First-principles data

Sn2Te5 (No. 12), (1 1 2)-oriented surface by r2SCAN -> WF 4.81 eV
Mg2ZrIr3 (No. 65), (1 1 0)-oriented surface by r2SCAN -> WF 4.00 eV